## an O vacancy with added N near the interface of amorphous Al2O3 on monolayer MoS2, 1.5 Å into the amorphous Al2O3 from interface 1
HSE06+D3(BJ) results
remark: one site in one model; shallow levels aren't counted; includes a wider rearrangement of the stack; the defect moves or rebonds away from this site; its depth differs with its charge
stable defect charge at E_F = E_V of 1L-MoS₂: 2 e
q_stable (E_F = E_CBM of monolayer MoS₂): -1 e